[GGA-PBEsol] hydroxylated (-111) face of monoclinic-phase HfO₂ with singly coordinated OH at 2.3 nm⁻² and bridging OH at 2.3 nm⁻², band of the Hf-O stretch of OH bonded to Hf (one mode per cell) at the reacting site before the step O-H* + Si(nPr)Cl3 → O-Si(nPr)Cl2* + HCl, cell area 1.3 nm² (remark: not checked against measurements; less sure, as it couples to atoms that were held; rough, from few k-points): infrared intensity (per cell, summed over both in-plane directions) = 26 km/mol
[r2SCAN+rVV10] OH-terminated α-cristobalite SiO₂(101) with 4.9 single Si-OH groups per nm², band of the antisymmetric Si-O stretch of O bonded to two Si and Y (one mode per cell) at the reacting site after the step Y-O-H* + HfCl4 → Y-O-HfCl3* + HCl (earlier: YCp3 binds at O-H and loses Cp as CpH, then H2O replaces the grafted group's Cp with OH, releasing CpH (twice)), cell area 1.6 nm² (remark: not checked against measurements; one OH had gained or lost an atom beforehand, which the equation doesn't show; the product may have lower forms): infrared intensity (per cell, field normal to the surface) = 1.4 km/mol
[GGA-PBEsol] amorphous InGaZnO4 with 6.9 OH per nm², band of the rock of CH3 bonded to Si (the 3rd highest in wavenumber of 3 such; one mode per cell) at the reacting site after the step O-H* + SiMe3(NMe2) → O-SiMe3* + HNMe2, 1.2 nm² cell (remark: not checked against measurements; one small patch, and a learned potential made the glass; the product may have lower forms): infrared intensity (per cell, field normal to the surface) = 0.1 km/mol
[GGA-PBEsol] bare Rh(111) surface, band of the bend of CH bonded to two C and Co (the 5th highest in wavenumber of 6 such; 2 modes per cell) at the reacting site after the step CoCp(CO)2 → Co(C5H5)(CO)* + CO*, cell area 1.0 nm² (remark: not checked against measurements; the product may have lower forms): infrared intensity (per cell, field normal to the surface) = 0.6 km/mol
[r2SCAN+rVV10] bare (-111) surface of monoclinic ZrO₂, band of the Mo-O stretch of O bonded to Mo and two Zr (one mode per cell) at the reacting site after the step MoO2Cl2 → MoO2Cl* + Cl*, cell area 1.3 nm² (remark: not checked against measurements; the product may have lower forms): infrared intensity (per cell, field normal to the surface) = 43 km/mol
[GGA-PBEsol] hydroxylated (010)-oriented β-Ga₂O₃ surface with 5.8 × 10¹⁴ terminal and 5.8 × 10¹⁴ bridging OH per cm², band of the bend of OH bonded to two Ga (mixed with the Ga-O stretch of OH bonded to Ga; the 6th highest in wavenumber of 6 such; 2 modes per cell), cell area 1.4 nm² (remark: not checked against measurements; rough, from few k-points): infrared intensity (per cell, summed over both in-plane directions) = 600 km/mol
[GGA-PBEsol] otherwise hydrogen-terminated Si(110) surface, band of the Si-H stretch of SiH bonded to three Si (4 modes per cell) at the reacting site after the step SnCl4(g) → SnCl3* + Cl* (at two bonded surface atoms (bare Si and bare Si)), cell area 1.3 nm² (remark: not checked against measurements; the product may have lower forms; rough, from few k-points): infrared intensity (per cell, summed over both in-plane directions) = 190 km/mol
[GGA-PBEsol] hydroxylated α-Al2O3(0001), with 15.3 bridging OH per nm², band of the bend of OH bonded to two Al (the 3rd highest in wavenumber of 3 such; one mode per cell) at the reacting site after the step O-H* + O-Hf(OH)3* → (O)2Hf(OH)2* + H2O (earlier: HfCl4 binds at O-H and loses Cl as HCl, then H2O replaces the grafted group's Cl with OH, releasing HCl (three times)), 1.4 nm² cell (remark: not checked against measurements; the product may have lower forms; less sure, as it couples to atoms that were held; rough, from few k-points): infrared intensity (per cell, summed over both in-plane directions) = 190 km/mol
[GGA-PBEsol] bare Ru(0001) surface, band of the C-C stretch of CH bonded to two C and Ru (the 2nd highest in wavenumber of 4 such; one mode per cell) at the reacting site after the step aniline → NHPh* + H* (aniline dissociates at a bond to H), cell area 1.0 nm² (remark: not checked against measurements; the product may have lower forms): infrared intensity (per cell, field normal to the surface) = 0.3 km/mol
[rev-vdW-DF2] β-Si3N4(0001) with 6.0 NH2 and 6.0 NH per nm², band of the scissor of NH2 bonded to Hf (one mode per cell) at the reacting site before the step N-Hf(NH2)(NEtMe)2* + NH3 → N-Hf(NH2)2(NEtMe)* + HNEtMe (earlier: Hf(NEtMe)4 binds at N-H and loses NEtMe as HNEtMe, then NH3 replaces the grafted group's NEtMe with NH2, releasing HNEtMe), 1.5 nm² cell (remark: not checked against measurements): infrared intensity (per cell, field normal to the surface) = 3.4 km/mol
[rev-vdW-DF2] W(110)-(2×1)-O with O in threefold hollows at half-monolayer coverage, band of the rock of CH3 bonded to Si (mixed with the antisymmetric Si-C stretch of CH3 bonded to Si; the 3rd highest in wavenumber of 3 such; 3 modes per cell) at the reacting site after the step SiMe3(NMe2) → SiMe3* + NMe2*, cell area 1.1 nm² (remark: not checked against measurements; the product may have lower forms): infrared intensity (per cell, field normal to the surface) = 0.9 km/mol
[rev-vdW-DF2] bare GaN(10-10), band of the symmetric C-H stretch of CH3 bonded to N (8 modes per cell) at the reacting site after the step Hf(NMe2)4 → Hf(NMe2)3* + NMe2*, 1.0 nm² cell (remark: not checked against measurements; the product may have lower forms): infrared intensity (per cell, field normal to the surface) = 130 km/mol
[GGA-PBEsol] bare Mo(110) surface, band of the antisymmetric deformation of CH3 bonded to three Mo (mixed with the umbrella of CH3 bonded to three Mo; the lower in wavenumber of 2 such; one mode per cell) at the reacting site after the step NMe2* → NMe* + CH3* (earlier: NMe2 is adsorbed alone), cell area 1.1 nm² (remark: not checked against measurements; the product may have lower forms): infrared intensity (per cell, field normal to the surface) = 18 km/mol
[GGA-PBEsol] clean AlAs(110), band of the C-C stretch of CH3 bonded to C (the lower in wavenumber of 2 such; one mode per cell) at the reacting site after the step AsH2C(CH3)3(g) → AsHC(CH3)3* + H* (at two bonded surface atoms (bare Al and bare As)), 1.4 nm² cell (remark: not checked against measurements; the product may have lower forms; rough, from few k-points): infrared intensity (per cell, summed over both in-plane directions) = 0.0 km/mol
[GGA-PBEsol] sphalerite-type ZnS(110) with a 2:1 mix of molecular and dissociated (SH + H) H₂S, totaling one molecule per surface Zn, band of the S-H stretch of hydrogen-bonded SH2 bonded to Zn (the higher in wavenumber of 2 such; one mode per cell) at the reacting site before the step S-H* + HfCl4 → S-HfCl3* + HCl, cell area 1.2 nm² (remark: not checked against measurements; rough, from few k-points): infrared intensity (per cell, summed over both in-plane directions) = 1900 km/mol
[rev-vdW-DF2] bare Ir(111) surface, band of the scissor of CH2 bonded to C and Ir (one mode per cell) at the reacting site after the step ZnEt2 → ZnEt* + Et*, cell area 1.0 nm² (remark: not checked against measurements; the product may have lower forms): infrared intensity (per cell, field normal to the surface) = 0.1 km/mol